LAK run on AlB2-type TaB2 (P6/mmm) finished: density of states within about 0.4 eV of the Fermi level = 0.329 states/eV per atom
BLYP run on WMoN2 (P3m1, #156), m/n superlattice, m = 4, n = 4 finished: density of states within about 0.4 eV of the Fermi level = 0.381 states/eV per atom
PBEsol run on NbWMo2C2Si2 (P3m1), 1 + 1 superlattice finished: density of states within about 0.4 eV of the Fermi level = 0.541 states/eV per atom
r2SCAN run on Ti2FeNiSn2 (P-4m2), 1 + 1 superlattice finished: density of states within about 0.4 eV of the Fermi level = 0.483 states/eV per atom, spin polarisation near the Fermi level = -19.21 %, largest spin moment on one atom = 2.174 μB
PBEsol run on Re6WMo (P-6m2, #187), m/n superlattice, m = 2, n = 2 finished: density of states within about 0.4 eV of the Fermi level = 0.974 states/eV per atom
LDA (VWN) run on AlMgAg4Sc2 (P4/mmm, #123), m/n superlattice, m = 1, n = 1 finished: density of states within about 0.4 eV of the Fermi level = 0.520 states/eV per atom
r²SCAN+D3(BJ) run on Ti4Ag2LiCu (P4mm), 1 + 1 superlattice finished: density of states within about 0.4 eV of the Fermi level = 0.510 states/eV per atom
r2SCAN run on Nb2AsP (Imm2) finished: density of states within about 0.4 eV of the Fermi level = 0.260 states/eV per atom
revPBE+D3(BJ) run on HgInNaSr (P4/nmm, #129), m/n superlattice, m = 1, n = 1 finished: density of states within about 0.4 eV of the Fermi level = 0.630 states/eV per atom
PBEsol run on AlTi (P-3m1, #164), m/n superlattice, m = 2, n = 2 finished: density of states within about 0.4 eV of the Fermi level = 0.785 states/eV per atom, Drude plasma energy (mean over directions) = 4.382 eV, Drude plasma energy (in the basal plane) = 5.043 eV, Drude plasma energy (along c) = 2.597 eV, resistivity times mean free path, ρλ (mean over directions) = 10.98 10⁻¹⁶ Ω m², resistivity times mean free path, ρλ (in the basal plane) = 8.375 10⁻¹⁶ Ω m²
optB88-vdW run on YLaGe4 (P6/mmm, #191), m/n superlattice, m = 1, n = 1 finished: density of states within about 0.4 eV of the Fermi level = 0.502 states/eV per atom
LDA run on Mo2VTiN4 (P-6m2, #187), m/n superlattice, m = 1, n = 1 finished: density of states within about 0.4 eV of the Fermi level = 0.328 states/eV per atom